Calculated properties

PET-OMAD-S (machine-learned potential) run on rhombohedral Ti2AuC [#160] (remark: without LO-TO splitting) finished: maximum zone-center phonon frequency (no LO-TO splitting) = 657 cm-1
r2SCAN run on LiICl2 [P63/mmc] finished: average volume per atom = 27.4 Å³/atom
r2SCAN+SOC run on tetragonal La2GaSi2 [#127] (remark: doubtful: the k-mesh, or the interpolation on it, may be too coarse) finished: density of states within about 0.2 eV of the Fermi energy = 0.494 states/eV per atom
HSE06 run on rhombohedral MoV2C2 [#166], at the lattice parameters of ZrV2C2 finished: calculated band-gap energy = 0.00 eV